CuBe2BS4 (I-42m)
functional: r²SCAN+rVV10, under hydrostatic pressure
hydrostatic bulk modulus: 111 GPa

Zn3MoO4 (P42/mmc)
functional: r²SCAN+U, under hydrostatic pressure
hydrostatic bulk modulus: 142 GPa